When Mo (Im-3m) is measured, the shear modulus is 122.9 GPa (300 K, Hill average from single-crystal stiffnesses) and the Young's modulus is 330 GPa (bcc, 293 K). At the DFT-r2SCAN level, molybdenum shows a modulus of rigidity of 127 GPa and an elastic modulus of 330 GPa.
At the r2SCAN+rVV10 level, Cs3 O6 Pr1 Sb2 (P3̄m1) shows a modulus of rigidity of 23 GPa and an elastic modulus of 58 GPa.
At the DFT-r2SCAN level, Li<sub>2</sub>HfWO<sub>6</sub> (R3, rhombohedral) shows a modulus of rigidity of 87 GPa and an elastic modulus of 213 GPa.
At the DFT-r2SCAN level, ErPSe<sub>4</sub> (P-1, triclinic) shows a modulus of rigidity of 9 GPa and an elastic modulus of 22 GPa.
At the DFT-r2SCAN level, V<sub>6</sub>W<sub>3</sub>Mo (P2<sub>1</sub>/m, monoclinic) (non-spin-polarized) shows a modulus of rigidity of 41.1 GPa and an elastic modulus of 117 GPa.
At the DFT-r2SCAN level, BaSF (Cmce) shows a modulus of rigidity of 20 GPa and an elastic modulus of 53 GPa.
According to DFT-r2SCAN, YNb<sub>2</sub>O<sub>5</sub>N (P2<sub>1</sub>/c, monoclinic) has a modulus of rigidity of 84 GPa and an elastic modulus of 216 GPa.
At the DFT-r2SCAN level, Na<sub>6</sub>MgCl<sub>8</sub> (Fm-3m, cubic) shows a modulus of rigidity of 15 GPa and an elastic modulus of 37 GPa.
At the DFT-r2SCAN level, barium digermanate (Cmce, orthorhombic) shows a modulus of rigidity of 63 GPa and an elastic modulus of 159 GPa.
At the DFT-r2SCAN level, Na<sub>4</sub>Al<sub>3</sub>Si<sub>3</sub>O<sub>12</sub>(OCN) (Ccc2, orthorhombic) shows a modulus of rigidity of 30 GPa and an elastic modulus of 78 GPa.
According to DFT-r2SCAN, Fe<sub>6</sub>CoAl (P4/mmm, tetragonal) has a modulus of rigidity of 91 GPa and an elastic modulus of 232 GPa.
According to DFT-r2SCAN, Y<sub>3</sub>IrO<sub>6</sub> (R-3, rhombohedral) has a modulus of rigidity of 37 GPa and an elastic modulus of 99 GPa.
According to DFT-r2SCAN, Sr<sub>2</sub>RuH<sub>6</sub> (Fm-3m, cubic) has a modulus of rigidity of 35 GPa and an elastic modulus of 85 GPa.
At the DFT-r2SCAN level, MgMnN<sub>2</sub> (Pnma, orthorhombic) shows a modulus of rigidity of 70 GPa and an elastic modulus of 183 GPa.
At the DFT-r2SCAN level, CuRuO<sub>4</sub> (Pnc2, orthorhombic) shows a modulus of rigidity of 83 GPa and an elastic modulus of 216 GPa.
At the DFT-r2SCAN level, Zr<sub>2</sub>Mo<sub>2</sub>C<sub>3</sub> (R-3m, rhombohedral) shows a modulus of rigidity of 132 GPa and an elastic modulus of 336 GPa.
According to DFT-r2SCAN, BaGdZn<sub>2</sub>Ge<sub>2</sub> (P-3m1, trigonal) has a modulus of rigidity of 45.9 GPa and an elastic modulus of 110 GPa.
According to DFT-r2SCAN, spinel mercury chromium sulfide has a modulus of rigidity of 34 GPa and an elastic modulus of 91 GPa.
At the r2SCAN+U level, CaMoO<sub>3</sub> (Pnma, orthorhombic) shows a modulus of rigidity of 83 GPa and an elastic modulus of 216 GPa.
At the DFT-r2SCAN level, FeGa (Pmna) shows a modulus of rigidity of 55 GPa and an elastic modulus of 145 GPa.
According to DFT-r2SCAN, MgCuP (F-43m, cubic) has a modulus of rigidity of 45 GPa and an elastic modulus of 118 GPa.
At the DFT-r2SCAN level, ZnGa<sub>2</sub>GeAs<sub>4</sub> (I-42m, tetragonal) shows a modulus of rigidity of 46 GPa and an elastic modulus of 113 GPa.
At the r2SCAN+rVV10 level, Ba5Sb2O2 (P4/mmm) shows a modulus of rigidity of 17 GPa and an elastic modulus of 46 GPa.
According to DFT-r2SCAN, Y<sub>3</sub>Ge (Pnma, orthorhombic) (non-spin-polarized) has a modulus of rigidity of 31.8 GPa and an elastic modulus of 80 GPa.
According to DFT-r2SCAN, Sr<sub>3</sub>Al<sub>2</sub>N<sub>4</sub> (Pnna, orthorhombic) has a modulus of rigidity of 49 GPa and an elastic modulus of 126 GPa.
At the r2SCAN+U+rVV10 level, Y<sub>2</sub>CuGe<sub>4</sub>O<sub>12</sub> (P-1, triclinic) shows a modulus of rigidity of 45 GPa and an elastic modulus of 116 GPa.
In the lab, CdTe (F-43m) shows a shear modulus of 13.9 GPa (polycrystal) and a Young's modulus of 37.3 GPa. At the r2SCAN+rVV10 level, cadmium telluride shows a modulus of rigidity of 14 GPa and an elastic modulus of 36.8 GPa.
At the r2SCAN+rVV10 level, yttrium trifluoride (Pm-3m, cubic) shows a modulus of rigidity of 30 GPa and an elastic modulus of 80 GPa.
In experiments on CaF2 (Fm-3m), the shear modulus is 42.6 GPa (298 K, Hill average of single-crystal elastic constants, ultrasonic) and the Young's modulus is 98.6 GPa (polycrystal, hot-pressed). According to DFT-r2SCAN, calcium fluoride (Fm-3m, cubic) has a modulus of rigidity of 44 GPa and an elastic modulus of 114 GPa.
At the r2SCAN+rVV10 level, Ag2SnTeS2 (Cmc21) shows a modulus of rigidity of 11 GPa and an elastic modulus of 32 GPa.
At the DFT-r2SCAN level, RuIrO<sub>4</sub> (Cmmm, orthorhombic) shows a modulus of rigidity of 108 GPa and an elastic modulus of 288 GPa.
At the DFT-r2SCAN level, Y<sub>2</sub>ScN<sub>3</sub> (P-3m1, trigonal) shows a modulus of rigidity of 134 GPa and an elastic modulus of 322 GPa.